Computed values

DFT-LDA run on MoSSe (space group P-6m2), neutral S-on-Se antisite, 24-atom cell, from the pure elements (remark: doubtful: it includes the strain energy of another functional's geometry) finished: defect formation energy = -0.58 eV
r²SCAN run on C1 N3 Zr4 (space group Pmmm, #47), neutral vacant N site (VN) (site 1 of 2), pure-element reservoirs, 32-atom supercell finished: defect formation energy = 3.49 eV
PET-OMat-S (machine-learned potential) run on Ge1 N8 Si5 (space group I4̄, #82), neutral Ge-on-Si antisite (GeSi) (site 1 of 2), pure-element reservoirs, 28-atom supercell finished: defect formation energy = 2.45 eV
r²SCAN run on S1 Zn1 (space group Cm, #8), neutral vacant Zn site (VZn) (site 6 of 7), Zn-rich case, periodic cell with 42 atoms (remark: doubtful: it includes the strain energy of another functional's geometry) finished: defect formation energy = 4.57 eV
MACE-MPA-0 (machine-learned potential) run on Li2 Nb1 O6 Ta1 (space group R3, #146), neutral vacant Ta site (VTa), pure-element reservoirs, 40-atom supercell finished: defect formation energy = 17.28 eV
PBEsol+D3(BJ) run on Al2 Ga1 In1 O6 (space group R3, #146), neutral Ga-on-In antisite (GaIn), pure-element reservoirs, 40-atom supercell (remark: doubtful: it includes the strain energy of another functional's geometry) finished: defect formation energy = -0.52 eV
DFT-LDA run on SnSi3Ge4 (space group P-43m), neutral Sn vacancy, 32-atom cell, from the pure elements finished: defect formation energy = 2.58 eV
DFT-LDA run on As1 Ga2 Sb1 (space group P4̄m2, #115), neutral Sb-on-As antisite (SbAs) (site 1 of 2), pure-element reservoirs, 24-atom supercell finished: defect formation energy = 0.39 eV
PET-OMat-S (machine-learned potential) run on Al5 Cu1 Mo1 W1 (space group P4/mmm, #123), neutral Al-on-Cu antisite (AlCu), pure-element reservoirs, 32-atom supercell finished: defect formation energy = -0.73 eV
vdW-DF2 run on C5 Si4 Sn1 (space group R3m, #160), neutral vacant C site (VC) (site 4 of 5), pure-element reservoirs, 40-atom supercell (remark: doubtful: it includes the strain energy of another functional's geometry) finished: defect formation energy = 3.21 eV
GGA-PBEsol run on Al1 In2 N6 Sc3 (space group Cm, #8), neutral vacant N site (VN) (next to 2 Al, 1 In and 3 Sc), pure-element reservoirs, 36-atom supercell finished: defect formation energy = 2.96 eV
r²SCAN run on Sc3AlN4 (space group I4/mmm), neutral Sc-on-Al antisite, 32-atom cell, from the pure elements finished: defect formation energy = -2.32 eV
GGA-PBEsol run on Hf3NbO8 (space group Pmm2), neutral O vacancy (site 4 of 6), 24-atom cell, from the pure elements finished: defect formation energy = 4.70 eV
r²SCAN run on Lu1 Ru2 Si2 (space group I4/mmm, #139), neutral vacant Lu site (VLu), pure-element reservoirs, 25-atom supercell (remark: doubtful: it includes the strain energy of another functional's geometry) finished: defect formation energy = 4.85 eV
SevenNet-0 (machine-learned potential) run on Cd1 O4 Zn3 (space group P3m1, #156), neutral vacant Zn site (VZn) (site 1 of 3), pure-element reservoirs, 32-atom supercell finished: defect formation energy = 5.02 eV
PBE+D3 run on Li3GaAl2O6 (space group C2/m), neutral Li-on-Al antisite, 36-atom cell, from the pure elements (remark: doubtful: it includes the strain energy of another functional's geometry) finished: defect formation energy = 6.56 eV